Simulation summary

Ca3NdNi4 (P-6m2); r²SCAN (remark: 4f moments left out; the magnetic order is undecided); largest atom-resolved magnetic moment 0.33 Bohr magnetons; saturation magnetic polarisation Js 0.00 T; Fermi-level spin polarization magnitude 0.0 %; energy by which FM order is favored over the best competing order -4 meV per magnetic atom
AlAs (Tl knock-on, strain +0.5%); VASP (LDA); minimum electron kinetic energy for displacement (E_min) 657 keV; E_f(FP) 5.76 eV; energy barrier for return 0.180 eV; volume change due to lattice relaxation around the pair -3.03 Å^3